{"compound": "LiY2RuO6", "space_group": "C2/m", "system": "at 20 GPa", "method": "HLE17", "largest local magnetic moment (spin contribution) [μ_B]": 2.055}